Calculated properties

HSE12s gives a neutral Mg monovacancy (V_Mg) (site 1 of 3) in tetragonal Mg₆CrMnO₈ [P4/mmm] (32-atom simulation cell) a total spin magnetic moment of the cell of 16 μ_B and a largest local magnetic moment (spin contribution) of 4.406 μ_B.
r2SCAN+rVV10 gives Fe replacing Mg (Fe_Mg) in NiAs-type magnesium telluride [P6₃/mmc] (1/36 substitution) a total spin magnetic moment of the cell of 4 μ_B and a largest local magnetic moment (spin contribution) of 3.517 μ_B.
DFT (PBEsol) predicts that a neutral H vacancy (next to 9 H and 3 Lu) in LuH3 [P-3c1] (24-atom cell) (remark: doubtful) has a total spin magnetic moment of the cell of 0.969 μ_B.
DFT (PBEsol) gives neutral antisite Ga on the P sublattice (Ga_P) (site 1 of 4) in monoclinic Ga₅Al₂P₄Sb₃ [Cm] (42-atom simulation cell) (remark: doubtful) a total spin magnetic moment of the cell of 0.102 μ_B and a largest local magnetic moment (spin contribution) of 0.014 μ_B.
hybrid DFT (HSE06) gives a neutral H interstitial (Hᵢ) in trigonal CdHgZn₄S₆ [P3m1] (36-atom simulation cell) (remark: doubtful) a total spin magnetic moment of the cell of 0.500 μ_B and a largest local magnetic moment (spin contribution) of 0.119 μ_B.
EV93 predicts that As replacing Al (As_Al) in cubic manganese aluminum [Pm3̄m] (1/16 substitution) (remark: doubtful) has a total spin magnetic moment of the cell of 45.82 μ_B.
DFT-LDA gives I replacing Se (I_Se) in tetragonal AgAlSnSe₄ [I4̄] (1/20 substitution) a total spin magnetic moment of the cell of 0.926 μ_B and a largest local magnetic moment (spin contribution) of 0.259 μ_B.
DFT (r2SCAN) predicts that Ga replacing Co (Ga_Co) in tetragonal MnCoPt₆ [P4/mmm] (1/4 substitution) (remark: not the ground state; doubtful) has a total spin magnetic moment of the cell of 28.91 μ_B.
WC predicts that a neutral H interstitial (Hᵢ) in trigonal SrRhO₆At [P312] (27-atom simulation cell) has a total spin magnetic moment of the cell of 0.997 μ_B and a largest local magnetic moment (spin contribution) of 0.254 μ_B.
DFT (PBEsol) gives Cu replacing Zn (Cu_Zn) (site 3 of 4) in rhombohedral Zn₄S₃Se [R3m] (1/16 substitution) (remark: doubtful) a total spin magnetic moment of the cell of 0.471 μ_B and a largest local magnetic moment (spin contribution) of 0.139 μ_B.
DFT (PBEsol) predicts that Si replacing N (Si_N) (site 3 of 4) in monoclinic Y₆ScInN₈ [P2/m] (1/16 substitution) has a total spin magnetic moment of the cell of 1 μ_B and a largest local magnetic moment (spin contribution) of 0.203 μ_B.
DFT (r2SCAN) predicts that Mo replacing P (Mo_P) (site 2 of 2) in monoclinic CaP₂N₄ [Cc] (1/8 substitution) has a total spin magnetic moment of the cell of 1 μ_B.
DFT (r2SCAN) gives vanadium replacing Sc (site 3 of 3) in B-type scandium sesquioxide (1/12 substitution) a total spin magnetic moment of the cell of 2 μ_B.
DFT (PBEsol) gives a neutral P monovacancy (V_P) (site 3 of 4) in monoclinic Al₅P₄As [Cm] (50-atom simulation cell) a total spin magnetic moment of the cell of 1 μ_B and a largest local magnetic moment (spin contribution) of 0.095 μ_B.
hybrid DFT (HSE06) gives Ga replacing Ti (Ga_Ti) in tetragonal dizinc titanate [P4₃22] (1/4 substitution) (remark: doubtful) a total spin magnetic moment of the cell of 1 μ_B.
r2SCAN+D3(BJ) predicts that N substituting for O (site 3 of 9) in La3YSc2O9 [Cm] (1 in 27) has a total spin magnetic moment of the cell of 1 μ_B and a largest local magnetic moment (spin contribution) of 0.705 μ_B.
TPSS gives a neutral Cl monovacancy (V_Cl) in trigonal Li₂TeCl₆ [P3̄1m] (27-atom simulation cell) a total spin magnetic moment of the cell of 1 μ_B and a largest local magnetic moment (spin contribution) of 0.359 μ_B.
PBEsol+U gives Rh replacing Ti (Rh_Ti) in anatase (titanium(IV) oxide) (1/10 substitution) a total spin magnetic moment of the cell of 1 μ_B and a largest local magnetic moment (spin contribution) of 0.586 μ_B.
HISS gives a neutral N monovacancy (V_N) (site 2 of 2) in orthorhombic Ca₃CrN₃ [Cmcm] (28-atom simulation cell) a total spin magnetic moment of the cell of 5 μ_B.
DFT (PBEsol) gives Cl replacing O (Cl_O) (site 6 of 6) in monoclinic BaV₃O₈ [P2₁/m] (6.25% Cl doping) a total spin magnetic moment of the cell of 3 μ_B and a largest local magnetic moment (spin contribution) of 0.668 μ_B.
DFT-LDA gives a neutral Zn vacancy (site 2 of 7) in Zn7S6Se [R3m] (42-atom cell) (remark: doubtful: the moment doesn't fit the electron count, so bands are partly filled on this k-mesh) a total spin magnetic moment of the cell of 0.872 μ_B and a largest local magnetic moment (spin contribution) of 0.097 μ_B.
PBEsol+U predicts that Ti replacing Gd (Ti_Gd) in M-type gadolinium orthotantalate (1/4 substitution) has a total spin magnetic moment of the cell of 22 μ_B and a largest local magnetic moment (spin contribution) of 6.847 μ_B.
PBEsol+U predicts that P substituting for O (2-fold site) in wolframite-type InVO4 [P2/c] (12.5% P) has a total spin magnetic moment of the cell of 1 μ_B and a largest local magnetic moment (spin contribution) of 1.010 μ_B.
TASK predicts that a neutral Cr monovacancy (V_Cr) in monoclinic CrTe₂I [C2/m] (24-atom simulation cell) (remark: doubtful) has a total spin magnetic moment of the cell of 12 μ_B and a largest local magnetic moment (spin contribution) of 3.317 μ_B.